Computed values

When a F dopant on an O site next to a Li dopant on a Ga site in beta-gallium oxide in C2/m (defect charge -1, 3-fold O site (O–Ga 1.84–1.94 Å) and 4-fold Ga site (Ga–O 1.84–1.87 Å)) is calculated with r²SCAN (remark: such values missed their lab check, which had only other elements), the Ga 2p core-electron binding energy shift ΔCEBE referenced to defect-free bulk (initial-state model, mean of 2 atoms at a distance of 2.7 Å from the defect centre) is 0.06 eV, the Ga 2p core-electron binding energy shift ΔCEBE referenced to defect-free bulk (initial-state model, mean of 2 atoms at a distance of 3.1 Å from the defect centre) is -0.70 eV, the Ga 2p core-electron binding energy shift ΔCEBE referenced to defect-free bulk (initial-state model, mean of 2 atoms at a distance of 3.7 Å from the defect centre) is -0.60 eV and the initial-state Ga 2p core-level binding energy shift relative to the pristine crystal for an atom 4.0 Å from the defect center is -0.55 eV.
When a Si dopant on an Al site next to a vacancy on the Al sublattice in AlN (aluminum nitride) (charge -1, spin 1/2, about C1 symmetry, nucleus: N with 4 Al at 1.88 to 1.90 Å, 2.9 Å from the atom with the most spin) is calculated with PBEsol on HSE06 geometries, the ¹⁴N Fermi contact hyperfine constant is 2.66 MHz, the ¹⁴N dipolar HFCC A_dip (A∥ = A_iso + 2A_dip) is 1.79 MHz, the ¹⁴N quadrupole coupling constant e²qQ/h is -0.08 MHz and the integrated spin magnetization in the atom's Voronoi volume is 0.033 electrons.
When C on As's site next to S on As's site in zinc-blende GaAs in F-43m (charge 0, atom: S with 4 Ga at 2.45 to 2.69 Å, part of the defect) is calculated with r2SCAN ΔSCF (remark: such values missed their lab check, which had only other elements; one k-point can split like atoms by about 0.3 eV), the S 2p core-level binding energy shift relative to substitutional S on the As site in charge state +1 is -0.38 eV, the S 2p BE shift due to initial-state effects, relative to the S-on-As defect at q = +1 is -0.38 eV and the final-state screening term in ΔEB(S 2p) relative to S_As(q = +1) is 0.00 eV.
When a Hf dopant on a La site next to an interstitial H atom in hexagonal lanthanum oxide in P-3m1 (charge +2, on the O site with 4 La at 2.37 to 2.45 Å, atom: O with 1 H at 0.99 Å, 5 La at 2.53 to 2.96 Å and 2 O at 2.64 to 2.88 Å, 1.0 Å from the defect) is calculated with PBEsol ΔSCF on r2SCAN geometries (remark: such values missed their lab check), the O 1s core-level shift relative to the same site in the perfect crystal is 2.18 eV and the O 1s core-level shift with respect to the site-averaged pristine bulk value is 1.92 eV.
When a free-standing (001) film of 6 cation layers cut from monoclinic (P21/c) HfO2 (2×1 cell, bare, doped with 1 Nb for Hf and 1 N for O per 53 Å² cell, dopants in the second cation layer) is calculated with PBEsol on r2SCAN+rVV10 geometries (remark: not checked against measurements), the solution energy of Nb taking up monoclinic NbON and giving off monoclinic HfO₂ is 0.486 eV per Nb and the change in vacuum-level offset upon doping (face nearer the dopants minus far face) is -0.14 eV.
We ran r²SCAN on an O atom (bonded to 2 Ga and 1 Zn; 2.37 Å from the defect) at an O vacancy (charge +2; the missing O was bonded to 4 Zn; nearest metals Zn at 2.2 Å, Zn at 2.6 Å, Zn at 2.8 Å, Ga at 3.1 Å and Zn at 3.3 Å) in amorphous oxide of Ga and Zn in the atomic ratio 1:2 (remark: not checked against measurements; a learned potential made the glass; includes a lasting rearrangement of the glass; without the cell's charged background, about 0.2 eV higher per unit of positive charge; with the core hole its sign may differ) and found that its O 1s binding energy shift without final-state effects, relative to the O average in the defect-free film is 0.51 eV and its defect-induced initial-state shift in the O 1s binding energy of the same atom is -0.02 eV.
We ran RPBE on rescaled rev-vdW-DF2 geometries on one W atom replacing an Si atom in the topmost plane of the C54-TiSi₂(131) surface terminated by both Si and Ti (cell edges a₀ < b₀ < c₀) (remark: the same calculation in rev-vdW-DF2 missed its lab check on pure metals) and found that its substitution energy of W for Si relative to bulk W and bulk Si is 2.18 eV and its impurity segregation energy, E(this site) − E(same site type 4.6 Å deep) is 0.22 eV.
When an ordered monolayer of the phosphonic acid C6H7O3P (R-PO(OH)2 → RPO3* + H2, R = phenyl) on bare Ni(111) substrate (3.21 molecules per square nanometre, with 1 in the computational cell) is calculated with r2SCAN+rVV10 on rev-vdW-DF2 geometries (remark: this kind of calculation missed its lab check; such changes were mostly too negative), the Φ_coated − Φ_uncoated is -1.07 eV.